Compound	Space group	System	Functional	Result
Na2 O4 P1 Tl1 (100)	I4̄2m, #121	8.4 Å thick film	DFT-HSE06	mean distance to the nearest neighbour 1.876 Å; distance between the film's outermost nuclei 7.181 Å; shortest distance between two atoms 1.527 Å
Bi5 Sb1 Se2 Te7	Cm, #8	ultrathin sheet, 1-layer	HSE06+D3	mean distance to the nearest neighbour 3.023 Å; height between the outermost atoms 7.346 Å; lattice constant a 4.282 Å; lattice constant b 22.29 Å
Ge1 Ni1 Ta1 (010)	Pnma, #62	3.7 Å thick film	DFT-r2SCAN	mean distance to the nearest neighbour 2.448 Å; distance between the film's outermost nuclei 2.566 Å; shortest distance between two atoms 2.428 Å
As2 Cd2 Ra1 (112̄0)	P3̄m1, #164	6.8 Å thick film	DFT-HSE06	mean distance to the nearest neighbour 2.819 Å; distance between the film's outermost nuclei 4.856 Å; shortest distance between two atoms 2.675 Å
Cr1 La1 Se3 (010)	Pnma, #62	5.9 Å thick film	DFT-PBEsol	mean distance to the nearest neighbour 2.510 Å; distance between the film's outermost nuclei 5.783 Å; shortest distance between two atoms 2.358 Å
B2 C1 Rh2 Y1	-	(100) slab, about 8 Å thick, with iridium in place of the outermost rhodium	DFT-PBEsol	mean distance to the nearest neighbour 1.882 Å; height between the outermost atoms 5.703 Å; distance from a replaced site to the nearest atom of the rest of the film 2.131 Å
Ga5 In1 N6 (100)	C2, #5	14.6 Å thick film	DFT-HSE06	mean distance to the nearest neighbour 1.933 Å; distance between the film's outermost nuclei 13.23 Å; shortest distance between two atoms 1.844 Å
ReB2-type RuB₂ (101̄0)	-	10.0 Å thick film	DFT-r2SCAN	mean distance to the nearest neighbour 1.917 Å; distance between the film's outermost nuclei 8.151 Å; shortest distance between two atoms 1.737 Å
C1 Cr2 Rh2	-	(101̄1) slab, ca. 9 Å thick, in the ordered crystal's own setting, outermost Cr sites occupied by Fe	DFT-PBEsol	mean distance to the nearest neighbour 2.165 Å; height between the outermost atoms 8.413 Å; distance from a replaced site to the nearest atom of the rest of the film 1.879 Å
O1 Si1 Sr3 (001)	Pnma, #62	14.1 Å thick film	DFT-HSE06	mean distance to the nearest neighbour 2.640 Å; distance between the film's outermost nuclei 13.23 Å; shortest distance between two atoms 2.437 Å
Mo3 Ti2 (112̄0)	R3̄m, #166	8.8 Å thick film	DFT-r2SCAN	mean distance to the nearest neighbour 2.588 Å; distance between the film's outermost nuclei 6.499 Å; shortest distance between two atoms 2.544 Å
Ba2 Nb1 O6 Tb1 (100)	I4/m, #87	8.9 Å thick film	DFT-PBEsol	mean distance to the nearest neighbour 2.100 Å; distance between the film's outermost nuclei 8.034 Å; shortest distance between two atoms 1.837 Å
Cu1 Ge2 Hf1 (100)	P4/nmm, #129	3.8 Å thick film	DFT-r2SCAN	mean distance to the nearest neighbour 2.490 Å; distance between the film's outermost nuclei 2.807 Å; shortest distance between two atoms 2.334 Å
Pd1 Pt1 Sc2 (110)	Fm3̄m, #225	6.9 Å thick film	DFT-r2SCAN	mean distance to the nearest neighbour 2.760 Å; distance between the film's outermost nuclei 4.672 Å; shortest distance between two atoms 2.671 Å
rock-salt NpSe (110)	-	6.0 Å thick film	DFT-PBEsol	mean distance to the nearest neighbour 2.808 Å; distance between the film's outermost nuclei 4.213 Å; shortest distance between two atoms 2.766 Å
TaGaOCl4	C2	sheet, 2 layers	r2SCAN+rVV10	mean distance to the nearest neighbour 2.294 Å; height between the outermost atoms 9.219 Å; mean spacing of the layers 5.790 Å